## BHOH(ads) → BOH(ads) + H(ads) on the W(110) surface
optB88-vdW//rev-vdW-DF2 results
remark: not checked against measurements
reaction energy (each species adsorbed separately): -0.16 eV

## SiN* → N* + Si* on Si-terminated tetragonal MoSi₂(112)
optB88-vdW//rev-vdW-DF2 results
remark: not checked against measurements; the surface itself rearranges
reaction energy (each species adsorbed separately): 0.10 eV